First-principles data

At the hybrid DFT (HSE06) level, Pt7AuO16 [C2/m] shows a formation energy of -0.3 eV/atom.